crystal  space group  theory  result
O1 Sc2 Sn2 Sr2(001)  I4/mmm  r2SCAN+rVV10  work function 2.45 eV
NaYW2O8  I-4  PBE0  band gap by PBE0 6.19 eV
Ag2 Se1 Si1 Te2  Cmc2_1  r²SCAN  volume 28.4 Å³/atom
As1 K2 S3  C2/m  r2SCAN+rVV10  computed band gap 2.29 eV